First-principles data

Crystal	Case	Method	Remark	Result
coincidence interface of Ru(0001) with Al-terminated α-Al2O3(0001)	matched at 3:1 surface cells, rotated by 30°, Al2O3 strained by -1.6% and -1.6%	RPBE	not checked against measurements; an idealized interface; its electronic or magnetic state is unsure	cleavage energy within the Ru, with the interfacial Ru layer remaining attached 5.11 J/m²
α-tungsten	Co_W defect	RPBE	the same calculation in PBEsol missed its lab check	elastic dipole P, with Pij = P δij (positive for expansion of the host) -6.5 eV